Within scalar-relativistic r²SCAN, the Si–V pair (neutral atoms, isolated) (state: lowest found, ratio: interaction energy / unscreened nuclear repulsion energy) (remark: not checked against measurements; r2SCAN's free V atom has a configuration that isn't the lowest in CCSD(T)) is found to have a screening function at r = 1.4 Å of 0.00284, a screening function at r = 1.5 Å of 0.00169, a screening function at r = 1.6 Å of 0.000843, a screening function at r = 1.8 Å of -0.000233 and a screening function at r = 2 Å of -0.000765.
Within LAK with a full core hole on r²SCAN geometries, an O atom (neighbours Ga at 1.81 Å (which has 4 O), Ga at 1.92 Å (5 O), In at 2.19 Å (6 O); 1.67 Å from the defect) at an O vacancy (charge +2; the missing O was bonded to 3 Ga; nearest metals Ga at 2.0 Å, Ga at 2.1 Å, Ga at 2.2 Å, Zn at 2.7 Å and Zn at 3.1 Å) in a-InGaZnO (In:Ga:Zn = 1:2:1) (remark: such values missed their lab check; a learned potential made the glass) is found to have a ΔE$_{onset}$ (O K-edge XAS, relative to the same atom without the defect) of 0.51 eV and a shift in the center of gravity of the O K-edge absorption relative to the same atom without the defect of -0.25 eV.
Within HSE06, Be on Si's site in diamond cubic Si in Fd-3m (charge -2) is found to have a diagonal element of the isotropic on-site force-constant matrix of Be of 10.1 eV/Å².
Within transition-state theory on r²SCAN-D4//PBE0-D3(BJ), the gas-phase reaction GaMe2(nPr) → GaHMe2 + propene (remark: not checked against measurements) is found to have a log10 of the high-pressure-limit rate constant in s⁻¹ at 200 °C of -1.1, a log10 of the high-pressure-limit rate constant in s⁻¹ at 300 °C of 1.4 and a log10 of the high-pressure-limit rate constant in s⁻¹ at 400 °C of 3.1.
Within HSE06-D3(BJ)//r²SCAN+rVV10, the reaction [C5H8O2]H* + RuO4 → [C5H8O2]ORuO2(OH)* at a full inhibitor layer of pivalic acid (bound by tBuCOOH + OH* → C5H9O2* + H2O; 0.7 per nm²) on methylated a-SiO$_2$ slab modeling SiOCH, bearing 2.8 Si-CH$_3$ groups and 1.4 OH groups per nm² (simulation cell cross-section 1.45 nm²) (remark: not checked against measurements; one patch of a glass that a learned potential made; the slab may have a lower form) is found to have a transition-state energy referenced to the reactants at infinite separation of 0.51 eV, an activation energy from the adsorbed state of 1.19 eV and an energy change of reaction from isolated reactants to adsorbed products of -2.12 eV.
Within r²SCAN+rVV10, the reaction RuO4 → RuO3* + O* at a full inhibitor layer of N,N-dimethylaniline (bound by PhNMe2 → C8H10N* + ½ H2; 2.2 per nm²), less one molecule per cell, on pristine TiN(100) (simulation cell cross-section 1.78 nm²) (remark: not checked against measurements; from a constrained structure, not a true saddle; its electronic state is in doubt) is found to have a transition-state energy referenced to the reactants at infinite separation of -8.55 eV and a TS energy on the inhibited surface relative to that on the uninhibited surface, each at its best site of -1.57 eV.
the gas-phase dissociative ionization e⁻ + AlH2(NHtBu) → AlH2 + NHtBu⁺ (rearranged) + 2 e⁻ was studied in r²SCAN-D4//ωB97X-D3(BJ) (remark: not checked against measurements), where its thermochemical threshold at 0 K equals 9.13 eV.
Within RPBE//rev-vdW-DF2, the C–H activation step 1,3-CHD(ad) → c-CH$_2$CHCHCHCHCH(ad) + H(ad) on ruthenium (10-15) (chd: 1,3-cyclohexadiene) (remark: not checked against measurements) is found to have a ΔE$_{rxn}$ (species adsorbed separately) of -0.31 eV.
perovskite SrTiO3 with 1 La for Sr and 1 Al for Ti in 8 formula units (one quasi-random cell, stress-free, space group P1, pseudocubic axes a ≤ b ≤ c) was studied in PBEsol on r²SCAN+rVV10 geometries (remark: not checked against measurements), where its ⟨Z*$_{aa}$⟩ of O equals -3.08 e, its bb component of the Born effective charge tensor averaged over O sites equals -3.11 e and its average Born effective charge of O along the c axis equals -3.11 e.
Within rev-vdW-DF2, a single W adatom on bare bixbyite In2O3(111) (including any reaction with the surface) (remark: the same calculation in r2SCAN+rVV10 missed its lab check; it reacts with the surface, and a lower structure may well be missing) is found to have a binding energy relative to the free atom (positive = bound) of 8.18 eV.
Within LAK on r²SCAN geometries, an O atom (neighbours Zn at 1.94 Å (which has 4 O), Zn at 2.07 Å (4 O), Zn at 2.10 Å (4 O), In at 2.18 Å (4 O); 1.91 Å from the defect) at an O vacancy holding one H (charge -1; as H on metal; the missing O was bonded to 4 Zn; nearest metals Zn at 1.9 Å, Zn at 2.1 Å, Zn at 2.1 Å, Zn at 2.8 Å and Zn at 3.0 Å) in amorphous In-Ga-Zn oxide (In:Ga:Zn = 1:1:4) (remark: such values missed their lab check; a learned potential made the glass; it may ionize in a larger cell; metals trap two of the electrons, and in HSE06 such forms are almost never as stable as charge +1; the sign means little, as η is near 1) is found to have an electric quadrupole coupling constant C_Q of the O-17 nucleus of -2.91 MHz and an asymmetry η$_Q$ of the quadrupole coupling tensor of 0.96.
the reaction SiH2Cl2* → SiH2Cl* + Cl* on Si-terminated CoSi2(111) precovered with 6.3 CH2CHCH2 per nm² (cell cross-section 1.12 nm^2) was studied in r²SCAN+rVV10//rev-vdW-DF2 (remark: the same calculation in rev-vdW-DF2 missed its lab check on clean surfaces' barriers; the surface itself rearranges; the layer rearranges into a higher form than its reference, and a lower one may exist; the search may have missed a lower arrangement of the layer; only an estimate, as no saddle converged), where its activation barrier relative to the adsorbed reactant equals 7.44 eV and its reverse activation barrier from the separately adsorbed products equals 6.58 eV.
Within rev-vdW-DF2, HBr adsorbed at the Al-terminated γ-TiAl(110) surface is found to have a r(Br–H) within the adsorbate of 1.49 Å.
The etch step (*Ge)(*Si)SiF2 + F(g) → (*Si)SiF3 + *Ge• (F• breaking the Si-Ge back bond, from the Si side; once the site has reacted with 1 F2) on Si$_{0.5}$Ge$_{0.5}$(100)-(2×1), with one F on each dimer atom (initial bond lengths of one Si at the site: Si–F 1.59 and 1.59 Å, Si–Si 2.34 Å, Si–Ge 2.38 Å, 1.22 nm² surface cell) was studied in r²SCAN+rVV10 (remark: its electronic state is in doubt; one random arrangement of the alloy), where its zero-point correction to ΔE$_r$, infinitely separated reactants to product equals 0.07 eV.
HCN adsorbed on the (110) facet of tetragonal-phase MoSi$_2$ terminated by molybdenum and silicon was studied in rev-vdW-DF2 (remark: this method missed its lab check on binding energies), where its ΔG$_{ads}$ (harmonic approximation, 200 °C, 10 Pa) equals -0.92 eV, its ΔG$_{ads}$ (harmonic approximation, 300 °C, 10 Pa) equals -0.66 eV and its ΔG$_{ads}$ (harmonic approximation, 400 °C, 10 Pa) equals -0.39 eV.
Within HSE06 (partly with r²SCAN force constants) + T-matrix and Boltzmann transport, Rh on C's site in 3C-SiC in F-43m (charge +1, no free-carrier scattering, 1e20 defects/cm³) (remark: the same calculation in r2SCAN missed its lab check on dopants that give free carriers; the defect's scattering is probably a little low; may not be converged in the phonon mesh; from a small supercell, whose images affect the defect strongly) is found to have a lattice thermal conductivity at 300 K with defect scattering from force-constant changes only of 280 W m⁻¹ K⁻¹.
Within PBEsol on r²SCAN+rVV10 geometries, Ge in place of Ga at the 180° domain wall on (10-10) in wurtzite GaN (the zigzag inversion boundary IDB*, charge +1, one defect per 99 Å² of wall) (remark: not checked against measurements; uncorrected for its images' field, which can attract the wall) is found to have a domain-wall binding energy of the defect (positive = bound) of 0.100 eV and an absolute energy difference between the two domains of 0.000 eV.
a shorted capacitor of wurtzite Zn0.67Mg0.33O (0001) between Pt(111) electrodes (8 cation planes thick, ordered alloy with zigzag chains of the rarer cation, fcc Pt strained to fit the film, abrupt single-domain model) was studied in r²SCAN+rVV10 (remark: the same calculation in HSE06 missed its lab check), where its electron injection barrier at the electrode from which the polarization points away equals 0.46 eV, its φ$_{Bn}$ at the interface where P points from the film into the electrode equals 1.04 eV, its hole Schottky barrier height with polarization pointing away from the interface equals 1.68 eV and its hole Schottky barrier height with polarization pointing toward the interface equals 1.09 eV.
Within r²SCAN with HSE06 band edges, a Na interstitial in tetragonal rutile tin dioxide (at the chemical-potential limit giving the lowest formation energy, Δμ(Na) = -1.57 eV (elemental reference)) (remark: a lower state may be missing; not checked against measurements) is found to have a formation energy at the VBM for charge state +1 of -0.68 eV and an energy of defect formation with the Fermi level at the gap centre of 0.75 eV.
A surface Al atom (bonded to 3 N, and to S of the adsorbate; 0.1 Å below the adsorbate-free surface's top heavy atom) beside intact adsorbed EtSH on pristine AlN(10-10) (surface concentration Γ = 1.08 nm⁻²) was studied in PBEsol ΔSCF on r²SCAN+rVV10 geometries (remark: its lab check passed, but had no case like this; at best metastable, as a reacted form is lower), where its XPS chemical shift of Al 2p3/2 from the substrate component equals 0.38 eV.
Within rev-vdW-DF2, the band of the bend of NH bonded to two Si (mixed with the antisymmetric Si-N stretch of NH bonded to two Si; the higher in wavenumber of 2 such; one mode per cell) at the reacting site after the step N-H* + MoCl5 → N-MoCl4* + HCl on β-Si$_3$N$_4$(0001) covered with NH$_2$ (6.0 nm⁻²) and NH (6.0 nm⁻²) (supercell cross-section 1.5 nm²) (remark: such values missed their lab check in r2SCAN+rVV10; the product may have lower forms) is found to have a harmonic frequency ω of 1147 cm-1.
gaseous Al(O2CH) (name: (formato)aluminium) was studied in ωB97M-V//ωB97X-D3(BJ), where its energy change on structural relaxation of the cation after vertical ionization equals -0.32 eV.
the gas-phase reaction ZnH(tBu) → ZnH2 + Me2C=CH2 was studied in transition-state theory on r²SCAN-D4//PBE0-D3(BJ) (remark: not checked against measurements), where its log10 of the high-pressure-limit rate constant in s⁻¹ at 200 °C equals -5.2, its log10 of the high-pressure-limit rate constant in s⁻¹ at 300 °C equals -1.9 and its log10 of the high-pressure-limit rate constant in s⁻¹ at 400 °C equals 0.4.
The I1-type BSF on (0001) in zinc sulfide in P6$_3$mc, No. 186 was studied in PBEsol on r²SCAN geometries, where its electron potential-energy step across the fault, towards the cation face equals -0.008 eV.